DFT results

Q: What does r2SCAN give for a single interstitial Rh atom in a-GeSe (charge 0, mean over cells) (remark: a learned potential made the glass)?
A: The Bader charge of Rh (at the start of migration) is -0.17 e, the net spin moment (at the start of migration) is 1 μB, the distance from Rh to its nearest atom (at the start of migration) is 2.37 Å and the strain energy of the glass (at the start of migration) is 1.66 eV.

Task: estimate the HSE06 result for tellurium substituting for oxygen in wurtzite ZnO (P6_3mc, No. 186) (net spin 0 μB at charge +4 and 1 μB at charge +3, in a metastable form at charge +3) (remark: the same atoms are lower as another defect; a lower electronic state was found; one charge is never the lowest (negative U); an unsure charge correction; one vibration describes it poorly; from an extrapolated curve; such barriers missed their lab check, and real ones can be far lower).
Answer: classical capture barrier from the configuration-coordinate curves (electron capture at charge +4) 0.47 eV

Task: estimate the HISS result for an In dangling bond (backed by two P and one O) with Ge in place of the In near the interface of Al2O3 on In-terminated InP(001) (0.4 Å into the InP from interface 1, the upper cation-terminated (001) face of InP against Al2O3) (remark: one site in one model; shallow levels aren't counted).
Answer: stable charge across the gap of InP 0.00 e

Q: What does r2SCAN give for an In atom (bonded to 7 O; 3.36 Å from the defect) at an O vacancy holding two H (charge +2; as one H on metal and a hydroxyl; the missing O was bonded to 1 In and 2 Ga; nearest metals Ga at 1.9 Å, In at 2.2 Å, Ga at 2.5 Å, Ga at 2.8 Å and Ga at 3.6 Å) in amorphous In-Ga oxide (In:Ga = 1:2) (remark: such values missed their lab check, which had only other elements; a learned potential made the glass)?
A: The quadrupole coupling C_Q of ¹¹⁵In is 274 MHz and the field-gradient asymmetry η is 0.46.

Task: estimate the transition-state theory on HSE06-D3(BJ)//r2SCAN+rVV10 result for the reaction AsH2C(CH3)3(g) + Cl* → AsHC(CH3)3* + HCl(g) (exchange with a surface group; the molecule's H atom bonds to the surface group's Cl atom, and the rest of the molecule stays on the surface) at a surface In atom on mixed-dimer InP(001)-(2×4) surface, otherwise clean (a neighbouring P bears H, 2.77 nm² cell) (remark: not checked against measurements; a higher saddle may lie on the way; the barrier may be largely the molecule's release from another site; the products lie above the transition state).
Answer: log10 of the rate constant of crossing the barrier in s⁻¹ (from the adsorbed state, 400 °C) -1.1, log10 of the rate constant of crossing the barrier in s⁻¹ (from the adsorbed state, 550 °C) 1.4 and log10 of the rate constant of crossing the barrier in s⁻¹ (from the adsorbed state, 700 °C) 3.1

Q: What does rev-vdW-DF2 give for an adlayer of OH on Al-terminated Ni2Al3(10-11) (1.21 nm² cell)?
A: The work function (0.8 per nm²) is 3.73 eV, the mean Bader charge per adsorbate (0.8 per nm²) is -0.94 e, the work function (4.1 per nm²) is 3.75 eV, the mean Bader charge per adsorbate (4.1 per nm²) is -0.92 e, the work function (5.8 per nm²) is 3.69 eV and the mean Bader charge per adsorbate (5.8 per nm²) is -0.91 e.

Task: estimate the r2SCAN+rVV10//rev-vdW-DF2 result for the dissociation of adsorbed H2O2 into adsorbed OOH and H on Ir(111) with 1.9 preadsorbed Cp ligands per nm² (1.61 nm² cell) (remark: the same calculation in rev-vdW-DF2 missed its lab check on clean surfaces' barriers; an adsorbed state may be short-lived; the layer has a lower arrangement that the search missed).
Answer: reverse activation barrier from the separately adsorbed products 0.84 eV

Task: estimate the HSE06 result for an extra carbon atom in an interstitial position near the Al2O3/SiC(0001) boundary (4H polytype) (5.4 Å into the 4H-SiC from interface 2, the C face, (000-1), of 4H-SiC against Al2O3, bonded to 1 C + 2 Si at charge +2, bonded to 4 Si at charge -2) (remark: one site in one model; this method missed its lab check).
Answer: isotropic C-13 hyperfine coupling of the atom with the most spin (charge state 0) 13.4 MHz

Q: What does HSE06 on r2SCAN geometries give for an O atom (bonded to 2 In and 1 Ga; 3.18 Å from the defect) at an O vacancy (charge +2; the missing O was bonded to 4 In; nearest metals In at 2.2 Å, In at 2.6 Å, In at 2.7 Å, In at 3.1 Å and In at 3.6 Å) in amorphous 3:1:1 indium-gallium-zinc oxide (remark: such values missed their lab check; a learned potential made the glass)?
A: The quadrupole coupling C_Q of ¹⁷O is 5.47 MHz.

Q: What does HSE06-D3(BJ)//r2SCAN+rVV10 give for the ligand transfer F* + SiCl4 → Cl* + SiFCl3, which hands Cl to a top Ga atom (originally bonded to 5 F; already with 1 Cl in place of as many F) on fivefold site of GaF3(01-12) (2.01 nm² cell) (remark: not checked against measurements)?
A: The adsorption energy before reaction (negative if bound) is -0.52 eV.

Task: estimate the rev-vdW-DF2 on r2SCAN+rVV10 geometries result for one Kr atom in amorphous MgSiO3 (remark: not checked against measurements; a learned potential made the glass; in some cells a lower path may be missing, or counted from a lower form of the glass, or one of the path's saddles is unconfirmed, so the barrier may be too low).
Answer: barrier to permeation (highest point of the easiest path through the glass, relative to the free gas, median over 5 cells) 4.32 eV and barrier to diffusion (highest point of the easiest path through the glass, relative to the lowest site, median over 5 cells) 3.59 eV

Task: estimate the r2SCAN result for a Ga atom (bonded to 4 O; 3.70 Å from the defect) at an O vacancy holding one H (charge +1; as H on metal; the missing O was bonded to 2 Ga and 1 Zn; nearest metals Ga at 2.1 Å, Zn at 2.4 Å, Ga at 2.5 Å, Ga at 2.6 Å and Zn at 3.2 Å) in a-GaZnO (Ga:Zn = 2:1) (remark: not checked against measurements; a learned potential made the glass; without the cell's charged background, about 0.2 eV higher per unit of positive charge; with the core hole its sign may differ).
Answer: initial-state Ga 1s binding-energy shift (relative to its element's mean in the defect-free film) -0.08 eV and initial-state Ga 1s binding-energy shift (relative to the same atom without the defect) 0.10 eV

Task: estimate the r2SCAN+rVV10 result for the band of the symmetric Cu-N stretch of N bonded to two C and two Cu (mixed with the motion of the slab's own bonds; one mode per cell) at the reacting site after the step SiMe3(NMe2) → SiMe3* + NMe2* on bare Cu(110) surface (1.1 nm² cell) (remark: not checked against measurements; the product may have lower forms).
Answer: infrared intensity (per cell, field normal to the surface) 0.6 km/mol

Task: estimate the harmonic transition-state theory on r2SCAN+rVV10//rev-vdW-DF2 result for SiCl3* → SiCl2* + Cl* on Ru/Si-terminated RuSi(110) (CsCl-type) with 14.4 Si per nm² already adsorbed (0.97 nm² cell) (remark: the same calculation in rev-vdW-DF2 missed its lab check on clean surfaces' barriers; the surface itself rearranges).
Answer: log10 of the backward rate constant in s⁻¹ (300 °C, per site at unit coverages) 6.4

Q: What does harmonic transition-state theory on r2SCAN+rVV10//rev-vdW-DF2 give for the CH3OH* → CH2OH* + H* step on ruthenium(0001) carrying 1.9 preadsorbed 1,3-cyclohexadiene (chd) molecules per nm² (1.59 nm² cell, chd: 1,3-cyclohexadiene) (remark: the same calculation in rev-vdW-DF2 missed its lab check on clean surfaces' barriers)?
A: The log10 of the forward rate constant in s⁻¹ (200 °C) is 4.2, the log10 of the forward rate constant in s⁻¹ (300 °C) is 5.6, the log10 of the forward rate constant in s⁻¹ (400 °C) is 6.5 and the log10 of the backward rate constant in s⁻¹ (300 °C, per site at unit coverages) is 2.5.

Q: What does r2SCAN+rVV10 give for an O atom (in a molecule with no bond to the surface; bonded to H and C; donating an H bond to O) of intact adsorbed CF3COOH on α-cristobalite SiO2(101) slab terminated by 2.4 Me3SiO and 2.4 OH groups per nm² of surface (coverage 0.61 per nm²) (remark: one of several forms of this termination; at best metastable, as a reacted form is lower)?
A: The bond length O-H is 1.00 Å, the bond length O-C is 1.31 Å, the hydrogen-bond length from H to its acceptor (donated to O) is 1.63 Å and the height above the adsorbate-free surface's top heavy atom is -0.9 Å.